non-crystalline InGaZnO4 formed by cooling at 270 kelvin per picosecond, Zn atom (bonded to 4 O at 1.88 to 2.16 Å), defect-free, melt-quenched sample 6
functional: r²SCAN with semicore states
remark: such values missed their lab check; a learned potential made the glass
quadrupole coupling C_Q of ⁶⁷Zn: 35.5 MHz